Computed values

We ran DFT (r2SCAN) on the point defect Nb_La in bixbyite lanthana (at the 24d position, 6 × O at ⟨d⟩ = 2.45 Å) and found that its distance from the Nb atom to its nearest neighbour, O (charge +2) is 1.96 Å, its displacement of the Nb atom from the lattice site (charge +2) is 0.00 Å, its distance from the Nb atom to its nearest neighbour, O (charge +1) is 1.99 Å, its displacement of the Nb atom from the lattice site (charge +1) is 0.02 Å, its distance from the Nb atom to its nearest neighbour, O (charge 0) is 1.93 Å and its displacement of the Nb atom from the lattice site (charge 0) is 0.75 Å.
We ran hybrid DFT (HSE06) on the point defect Nb_Be in wurtzite beryllia and found that its distance from the Nb atom to its nearest neighbour, O (charge 0) is 2.03 Å, its displacement of the Nb atom from the lattice site (charge 0) is 0.25 Å, its distance from the Nb atom to its nearest neighbour, O (charge -1) is 2.03 Å, its displacement of the Nb atom from the lattice site (charge -1) is 0.46 Å, its distance from the Nb atom to its nearest neighbour, O (charge -2) is 2.01 Å and its displacement of the Nb atom from the lattice site (charge -2) is 0.61 Å.